First-principles data

Ir2GaAl [Fm-3m] by r²SCAN -> net magnetization 0.00 μB/atom
Cs2BaGeCl6 [Cm] by r²SCAN -> B0 15 GPa
tetragonal CuBe22BSe24 [P-42m] by HSE -> net magnetization 0.00 μB/atom
3R-copper scandium oxide, temperature: 300 by r²SCAN -> largest principal value of the r2SCAN BTE lattice thermal conductivity tensor at 300 K 28.96 W/m·K, isotopically pure average lattice thermal conductivity at 300 K (r2SCAN, BTE) 22.79 W/m·K, 4-phonon to total scattering rate ratio for heat-carrying modes (phonon BTE, r2SCAN, 300 K) 18.3 %, phonon mean free path at which the normalized cumulative κL reaches 0.5 (BTE with r2SCAN, T = 300 K) 72.7 nm, lattice thermal conductivity along the a axis at 300 K from the Boltzmann transport equation with r2SCAN 19.07 W/m·K, lattice thermal conductivity along the b axis at 300 K (BTE, r2SCAN) 19.07 W/m·K
monoclinic Be3SiO5 [P2_1] by a learned potential, quasi-harmonic to first order, on a structure that the potential relaxed and DFT didn't -> direction-averaged linear CTE at 300 K (MLIP) 4.4 ×10⁻⁶ K⁻¹, average linear CTE (300–1000 K, MLIP) 7.2 ×10⁻⁶ K⁻¹, MLIP-predicted mode-averaged Gruneisen parameter at T = 300 K 0.76, thermal pressure coefficient αK_T at 300 K (MLIP) 2.05 MPa/K
orthorhombic Mg6ZrS8 [Cmmm] by HSE -> formation energy from the elements -1.59 eV/atom
tetragonal Zr3GeO8 [I-42m] by r²SCAN, Reuss's bound at 300 K -> BR (300 K, r2SCAN) 208.3 GPa
trigonal Bi3O3S [P-31m] by r²SCAN -> B0 80 GPa